compound	space group	functional	remark	magnetic moment [μB per atom]
La4Pt3	R-3c	r²SCAN	-	0.00
NaCl	F-43m	r²SCAN	-	0.00
GdV2O4	Imma	HSE06	-	1.00
Er2MgCu2	P4/mbm	r²SCAN	4f moments left out	0.00
Sc2RuSi2	C2/m	GGA-PBEsol	-	0.00
Sr2PtAs2	Cmc21	r²SCAN	-	0.00
ordered TiGe0.25Si0.75	P21/m	GGA-PBEsol	-	0.00
In2TeSe2	I41md	HSEsol	-	0.00
FeIr4	I4/m	r²SCAN	-	0.00
Si28C3N	I-43m	B3LYP	-	0.00
TaBeB	P-6m2	r²SCAN	-	0.00
PbMg8Cd7Se8S8	Cm	HSEsol	-	0.00